First-principles data

As4 Rh4 S3 Se1 in R3 | r2SCAN+rVV10 (remark: doubtful: it includes the strain energy of another functional's geometry) | enthalpy of mixing ΔH_mix from the P213 end members RhAsS and RhAsSe 9.616 meV per atom